We ran DFT (PBEsol) on the cesium lithium sulfide CsLiS (P-6m2, hexagonal) and found that its lowest optical phonon at the zone centre (negative if imaginary) is 102.2 cm⁻¹, its mean electronic relative permittivity is 4.093, its long-wavelength refractive index (mean over directions) is 2.023 and its birefringence (extraordinary less ordinary index) is 0.165.
We ran DFT (PBEsol) on Ta3GeAs5 (C2) and found that its computed band gap is 0.0 eV.